Within hybrid DFT (HSE06), Ta2W5MoN8 (P1) is found to have a mean density of states in a window of roughly ±0.4 eV centred on EF of 0.336 states/eV per atom.
Within r²SCAN+rVV10+SOC, TaWN2 (Cmc21) is found to have a mean density of states in a window of roughly ±0.4 eV centred on EF of 0.385 states/eV per atom.